Computed values

Within SG4, a (100) slab of AgCuTeO [No. 129] (3.8 Å film) (remark: doubtful) is found to have a mean density of states in a window of roughly ±0.2 eV centred on E$_{F}$ of 0.352 states/eV per atom. Within r2SCAN+D3(BJ), a (100) slab of TiV$_{5}$ [No. 65] (8.6 Å film) is found to have a mean density of states in a window of roughly ±0.2 eV centred on E$_{F}$ of 1.538 states/eV per atom. Within vdW-DF3-opt1, BaCaCu2Si2 [P-3m1] is found to have a mean density of states in a window of roughly ±0.2 eV centred on E$_{F}$ of 0.682 states/eV per atom. Within HISS, Co$_{3}$Ni [No. 194] (remark: doubtful: the cells may be in different spin or electronic states, so their differences needn't come from the stated change) is found to have a mean density of states in a window of roughly ±0.2 eV centred on E$_{F}$ of 0.263 states/eV per atom, a spin polarization near E$_{F}$ of -27.28 % and a maximum atom-resolved spin moment of 2.100 Bohr magnetons. Within BEEF-vdW, a (101) slab of Ir$_{2}$AuSi$_{2}$ [No. 139] (3.5 Å film) (remark: doubtful) is found to have a mean density of states in a window of roughly ±0.2 eV centred on E$_{F}$ of 0.316 states/eV per atom. Within DFT-PBEsol, a (110) slab of TaNbWRu [No. 216] (9.0 Å film) is found to have a mean density of states in a window of roughly ±0.2 eV centred on E$_{F}$ of 0.744 states/eV per atom. A (010) slab of HfW$_{3}$C$_{4}$ [No. 12] (4.7 Å film) was studied in DFT-PBEsol, where its mean density of states in a window of roughly ±0.2 eV centred on E$_{F}$ equals 0.584 states/eV per atom. Within r2SCAN-L, a (11-20) film of NiSn (about 14 Å thick, with Sb for the outermost Sn) (remark: doubtful) is found to have a mean density of states in a window of roughly ±0.2 eV centred on E$_{F}$ of 0.621 states/eV per atom. A (110) slab of Sc$_{4}$AgZn [No. 123] (9.2 Å film) was studied in DFT (LDA), where its mean density of states in a window of roughly ±0.2 eV centred on E$_{F}$ equals 1.464 states/eV per atom. Within DFT-r2SCAN, YRuCo$_{2}$Ga$_{4}$ [No. 166] is found to have a mean density of states in a window of roughly ±0.2 eV centred on E$_{F}$ of 0.484 states/eV per atom. The (100) surface of BaAgGaGe2 [I-4m2] (4.6 Å film) was studied in TM, where its mean density of states in a window of roughly ±0.2 eV centred on E$_{F}$ equals 0.567 states/eV per atom. Within rVV10, a freestanding sheet of Hf$_{2}$TaSe$_{4}$Te$_{2}$ [No. 12] (1 layer) is found to have a mean density of states in a window of roughly ±0.2 eV centred on E$_{F}$ of 0.422 states/eV per atom. A (11$\bar{2}$0) slab of La$_{2}$CoSi [No. 160] (8.1 Å film) was studied in HISS, where its mean density of states in a window of roughly ±0.2 eV centred on E$_{F}$ equals 0.404 states/eV per atom. The (110) surface of HfFePtAl [F-43m] (8.7 Å film) was studied in DFT-PBEsol, where its mean density of states in a window of roughly ±0.2 eV centred on E$_{F}$ equals 0.750 states/eV per atom, its spin polarization near E$_{F}$ equals -13.50 % and its maximum atom-resolved spin moment equals 1.619 Bohr magnetons. In$_{3}$PSb$_{2}$ [No. 164] was studied in DFT-PBEsol (remark: doubtful), where its mean density of states in a window of roughly ±0.2 eV centred on E$_{F}$ equals 0.451 states/eV per atom. A (10$\bar{1}$0) slab of CaCdPb [No. 189] (20.0 Å film) was studied in DFT-PBEsol, where its mean density of states in a window of roughly ±0.2 eV centred on E$_{F}$ equals 0.291 states/eV per atom. PdNi3GeSi [P3m1] was studied in DFT-PBEsol, where its mean density of states in a window of roughly ±0.2 eV centred on E$_{F}$ equals 0.552 states/eV per atom, its G$_{Hill}$ equals 57.11 GPa, its aggregate Young's modulus Y (VRH) equals 156.6 GPa, its elastic constant C$_{11}$ equals 315.7 GPa, its elastic constant C$_{12}$ equals 206.9 GPa and its elastic constant C$_{13}$ equals 139.7 GPa. Within DFT-r2SCAN, a (110) slab of MgZrRuRh [No. 216] (8.9 Å film) is found to have a mean density of states in a window of roughly ±0.2 eV centred on E$_{F}$ of 0.691 states/eV per atom. Within SG4, the (001) surface of Mg4CuGa [C2/c] (7.2 Å film) is found to have a mean density of states in a window of roughly ±0.2 eV centred on E$_{F}$ of 0.428 states/eV per atom. The (110) surface of Au3Ag2 [P4/m] (9.0 Å film) was studied in DFT-r2SCAN (remark: doubtful), where its mean density of states in a window of roughly ±0.2 eV centred on E$_{F}$ equals 0.320 states/eV per atom. A slab cut parallel to the (010) plane of Ta$_{2}$NbAsP$_{2}$ (about 15 Å thick ({10-10} on the underlying hexagonal axes), with W for the outermost Ta) was studied in DFT-HSE06, where its mean density of states in a window of roughly ±0.2 eV centred on E$_{F}$ equals 0.359 states/eV per atom. Within vdW-DF2, a (110) slab of MoNiP [No. 62] (9.2 Å film) is found to have a mean density of states in a window of roughly ±0.2 eV centred on E$_{F}$ of 0.782 states/eV per atom. A (001) slab of Pd$_{6}$NiIn$_{5}$ [No. 71] (6.5 Å film) was studied in DFT-r2SCAN, where its mean density of states in a window of roughly ±0.2 eV centred on E$_{F}$ equals 0.461 states/eV per atom. Within DFT-r2SCAN, a (010) slab of MgY$_{3}$Ir$_{3}$Zn$_{2}$ [No. 38] (18.3 Å film) is found to have a mean density of states in a window of roughly ±0.2 eV centred on E$_{F}$ of 0.411 states/eV per atom.